Compound  System  Method  Remark  IP (average of both sides) [eV]  EA (average of both surfaces) [eV]  Computed E_gap (counting any surface states) [eV]
isolated slab with 2 metal-atom layers built from bulk P21/c HfO2 in the (001) orientation  in-plane lattice relaxed, with areas as cut, bare  HSE06 on r2SCAN+rVV10 geometries  not checked against measurements; the film left that phase as it relaxed, and what it became depends on the search; the k-mesh can miss a band edge  9.54  2.75  6.8